* trigonal Sn₃TiS₃Se₅ (P3m1): r2SCAN+D3(BJ) (remark: without LO-TO splitting) highest zone-center phonon frequency 337 cm⁻¹
* In2AlAsSb2 (P3m1), -1% biaxial strain in the (0001) plane: DFT (PBEsol) (remark: without LO-TO splitting) highest zone-center phonon frequency 336 cm⁻¹
* tetragonal TlCs₂Cl₅ (I4mm): DFT (PBEsol) (remark: without LO-TO splitting) highest zone-center phonon frequency 275 cm⁻¹
* rhombohedral AlGaN₂ (R3̄m): PET-OMAD-S (machine-learned potential) (remark: without LO-TO splitting) highest zone-center phonon frequency 759 cm⁻¹
* tetragonal TiInPd₂ (P4/mmm): HSE06 hybrid DFT (remark: without LO-TO splitting) highest zone-center phonon frequency 239 cm⁻¹
* Zr2CoIr3In2 (C222): r2SCAN meta-GGA (remark: without LO-TO splitting) highest zone-center phonon frequency 252 cm⁻¹
* Ti4Fe (I4/m), at 6 GPa: PET-OMat-S (machine-learned potential) (remark: without LO-TO splitting) highest zone-center phonon frequency 294 cm⁻¹
* BaLi2Se2 (I4/mmm): r2SCAN meta-GGA (remark: without LO-TO splitting) highest zone-center phonon frequency 391 cm⁻¹
* cubic RhAgZnH₆ (F4̄3m): PET-OMAD-S (machine-learned potential) (remark: without LO-TO splitting) highest zone-center phonon frequency 2011 cm⁻¹
* tetragonal Mo₅HfGe₂ (P4̄m2): MACE-MPA-0 (machine-learned potential) (remark: without LO-TO splitting) highest zone-center phonon frequency 272 cm⁻¹
* SrMgZnGa2 (I-4m2): DFT (PBEsol) (remark: without LO-TO splitting) highest zone-center phonon frequency 250 cm⁻¹
* trigonal V₂Ag₂MgBaO₈ (P3̄), +1.5% uniaxial strain along [1-100]: DFT (PBEsol) (remark: without LO-TO splitting) highest zone-center phonon frequency 868 cm⁻¹